Formula & Space group & Theory & Electronic density of states near the Fermi level (within about 0.2 eV) [states/eV per atom] & Average v$_{F}$ [10⁵ m/s] \\
\hline
tetragonal CuOsZr$_{2}$ & P4/mmm & LDA+SOC & 0.819 & 3.175 \\